Crystal, System, Functional, Remark, Minimum projectile–Ge distance along the trajectory [angstrom], "Maximum recoil energy E_r,max of Ge slab atoms [eV]"
bare germanium (100) with p(2×2) dimer buckling, "one impact of a neutral 15 eV Ar atom, impact along the surface normal, target point offset 0.1 Å from the highest Ge, lateral distances 0.10 Å to top Ge and 1.87 Å to subsurface Ge (1.6 Å deep), substrate temperature 0 K", r²SCAN molecular dynamics, "one trajectory, not a mean", 1.64, 11.45